Task: estimate the MACE-MPA-0 (machine-learned potential) result for TiCrC [R3m].
Answer: formation enthalpy -0.36 eV atom⁻¹

Q: What does r²SCAN give for Ti₂HfCN₂ [I4/mmm] (under uniaxial strain of -1.5% in the [001] direction)?
A: The mean lateral strain ε_lat is 0.298 %.